Simulation summary

O vacancy decorated with 2 H atoms in the interfacial region of Si4O5N2 on Si(001), within non-crystalline Si4O5N2, 4.7 Å from interface no. 1 by HSE06 hybrid DFT (remark: one site in one model; its depth differs with its charge; not checked against measurements) => binding energy (positive if bound) relative to 2 separate atoms of interstitial H 4.3 Å into the amorphous Si4O5N2 (Fermi level at mid-gap of Si) 5.04 eV, binding energy (positive if bound) relative to 2 separate atoms of interstitial H 4.3 Å into the amorphous Si4O5N2 (Fermi level at the CBM of Si) 4.27 eV